DFT results

Compound & Case & Functional & Remark & ¹⁷O QCC (C_Q) [MHz] & Asymmetry parameter η of the electric field gradient tensor \\
\hline
InGaZnO$_{4}$ (amorphous, low density, 4.75 g/cm³) & O atom (bonded to 2 In and 1 Ga; 3.11 Å from the defect) at interstitial H (charge +1; as a hydroxyl; nearest metals Ga at 2.5 Å, Ga at 2.5 Å, Zn at 2.6 Å, In at 2.9 Å and In at 3.2 Å) & r2SCAN & such values missed their lab check; a learned potential made the glass; the structure isn't a minimum in HSE06 & 5.00 & 0.37 \\